Calculations on bromellite (beryllium oxide) with DFT-r2SCAN yield a mean linear expansion coefficient α at 100 K of 0.2 ppm/°C, a mean linear expansion coefficient α at 200 K of 2.3 ppm/°C, a mean linear expansion coefficient α at 300 K of 4.8 ppm/°C, a mean linear expansion coefficient α at 400 K of 6.5 ppm/°C, a mean linear expansion coefficient α at 500 K of 7.6 ppm/°C and a mean linear expansion coefficient α at 700 K of 8.7 ppm/°C. As measured, it has a linear thermal expansion coefficient of 9 10⁻⁶/K (mean value).

With DFT-r2SCAN, we obtain for Sc3AlO6 (R-3, No. 148) (at 600 K) an ω at 50% κph accumulation of 102 1/cm and an ω at 90% κph accumulation of 254 1/cm.